{"formula": "H-saturated Si(100)-2×1 (two H per dimer, one on each Si)", "case": "band of the skeletal bend at CH bonded to two C and Ru (mixed with the antisymmetric Ru-C stretch of CH bonded to two C and Ru; the lower in wavenumber of 2 such; one mode per cell) at the reacting site after the step Si-H* + Ru(EtCp)(dmpd) → Si-Ru(EtCp)* + Hdmpd (dmpd = 2,4-dimethylpentadienyl), in-plane cell area of 1.2 nm²", "xc": "rev-vdW-DF2", "remark": "not checked against measurements; the product may have lower forms", "infrared intensity (per cell, field normal to the surface) [km/mol]": 1.0}
{"formula": "the reaction Rh(CH2CHCHCH2)(Cp)* + O* → Rh(CH2CHCCH2)(Cp)* + OH* on Rh(211) precovered with 7.9 O per nm²", "case": "1.78 nm² cell", "xc": "harmonic transition-state theory on optB88-vdW//rev-vdW-DF2", "remark": "the same calculation in rev-vdW-DF2 missed its lab check on clean surfaces' barriers; the layer rearranges into a higher form than its reference, and a lower one may exist; the barrier may be too high, as the path starts above the reactants' lowest state; may be too fast, as any rise to the separated fragments isn't counted", "log10 of the forward rate constant in s⁻¹ (200 °C, per site at unit coverages)": -3.6, "log10 of the forward rate constant in s⁻¹ (300 °C, per site at unit coverages)": -0.7, "log10 of the forward rate constant in s⁻¹ (400 °C, per site at unit coverages)": 1.4}